We ran r2SCAN+rVV10 on BaAu2GeSe4 [C2221] and found that its minimum optical phonon frequency at q = 0 is 24 cm-1, its maximum zone-center phonon frequency with LO-TO splitting is 276 cm-1 and its max. principal static dielectric constant εs is 14.7.

We ran r2SCAN on rhombohedral Mg2MnSnO6 [R3, #146] and found that its minimum optical phonon frequency at q = 0 is 189 cm-1.

When trigonal Mn4Ta2O9 [P-3c1, #165] is calculated with r2SCAN+U, the minimum optical phonon frequency at q = 0 is 61 cm-1.

When tetragonal Zn3MnS4 [I-42m, #121] is calculated with r2SCAN, the minimum optical phonon frequency at q = 0 is 91 cm-1.

When In2V2O7 [C2/m] is calculated with r2SCAN+U, the minimum optical phonon frequency at q = 0 is 121 cm-1.

We ran r2SCAN+U on perovskite scandium chromite and found that its minimum optical phonon frequency at q = 0 is 98 cm-1.

When Gd4Mo4O11 [Pbam] is calculated with r2SCAN, the minimum optical phonon frequency at q = 0 is 46 cm-1.

When zircon-type terbium chromate(V) is calculated with r2SCAN+U, the minimum optical phonon frequency at q = 0 is 87 cm-1.

We ran r2SCAN+U on rhombohedral SrNi4O8 [R-3m, #166] and found that its minimum optical phonon frequency at q = 0 is 93 cm-1.

We ran r2SCAN+rVV10 on trigonal barium zinc oxide (BaZnO2) [P3_121, #152] and found that its minimum optical phonon frequency at q = 0 is 78 cm-1 and its maximum zone-center phonon frequency with LO-TO splitting is 640 cm-1.

When alpha-gallium germanium telluride is calculated with r2SCAN+rVV10, the minimum optical phonon frequency at q = 0 is 42 cm-1, the maximum zone-center phonon frequency with LO-TO splitting is 297 cm-1 and the out-of-plane static dielectric constant is 8.79.

We ran r2SCAN+U on triclinic ZnNi3B4O10 [P1, #1] and found that its minimum optical phonon frequency at q = 0 is 70 cm-1.